[r2SCAN meta-GGA] tetragonal Ta3NbW2 (P4/mmm, No. 123): main component Vzz of the EFG tensor at Nb = -1.60 ×10²¹ V/m², EFG asymmetry parameter η at the Nb site = 0.00, magnitude of e²qQ/h at the Nb site = 12.4 MHz, max. NQR freq. (Nb) = 2.07 MHz